We ran DFT-r2SCAN on Ni3C [R-3c] and found that its Δa/a0 in percent at a ΔV/V0 of 1% is 0.33 and its percent c-axis strain at 1% volumetric strain is 0.34.
We ran DFT-r2SCAN on CaNi4B [P6/mmm] and found that its Δa/a0 in percent at a ΔV/V0 of 1% is 0.38 and its percent c-axis strain at 1% volumetric strain is 0.24.
We ran DFT-r2SCAN on O6Sc2Te [P321] and found that its Δa/a0 in percent at a ΔV/V0 of 1% is 0.30 and its percent c-axis strain at 1% volumetric strain is 0.40.
When AgCrP2S6 [P2/c] is calculated with r²SCAN+rVV10, the Δa/a0 in percent at a ΔV/V0 of 1% is 0.69, the percent change in lattice parameter b per 1% change in volume is 0.12 and the percent c-axis strain at 1% volumetric strain is 0.16.
We ran DFT-r2SCAN on BaCaO4 [P-1] and found that its Δa/a0 in percent at a ΔV/V0 of 1% is 0.34, its percent change in lattice parameter b per 1% change in volume is 0.37 and its percent c-axis strain at 1% volumetric strain is 0.27.
When MoO4Sc [Pbcn] is calculated with r²SCAN+U, the Δa/a0 in percent at a ΔV/V0 of 1% is 0.38, the percent change in lattice parameter b per 1% change in volume is 0.38 and the percent c-axis strain at 1% volumetric strain is 0.24.
We ran r²SCAN+rVV10 on P2TeO7 [P-1] and found that its Δa/a0 in percent at a ΔV/V0 of 1% is 0.24, its percent change in lattice parameter b per 1% change in volume is 0.22 and its percent c-axis strain at 1% volumetric strain is 0.46.
When ε-InSe is calculated with r²SCAN+rVV10, the Δa/a0 in percent at a ΔV/V0 of 1% is 0.18 and the percent c-axis strain at 1% volumetric strain is 0.63.
When BaMn2Sn2 [I4/mmm] is calculated with DFT-r2SCAN, the Δa/a0 in percent at a ΔV/V0 of 1% is 0.33 and the percent c-axis strain at 1% volumetric strain is 0.34.
We ran DFT-r2SCAN on Co2DySi2 [I4/mmm] and found that its Δa/a0 in percent at a ΔV/V0 of 1% is 0.31 and its percent c-axis strain at 1% volumetric strain is 0.38.
When O-form O5P2 is calculated with DFT-r2SCAN, the Δa/a0 in percent at a ΔV/V0 of 1% is -0.06, the percent change in lattice parameter b per 1% change in volume is 0.15 and the percent c-axis strain at 1% volumetric strain is 0.91.
We ran r²SCAN+rVV10 on CdZn3Se4 [P-4m2] and found that its Δa/a0 in percent at a ΔV/V0 of 1% is 0.35 and its percent c-axis strain at 1% volumetric strain is 0.30.